- alpha-quartz SiO2 [P3221]: HSE calculated band gap 7.78 eV [lab value: band gap = 9.0 eV (quartz, approximate)]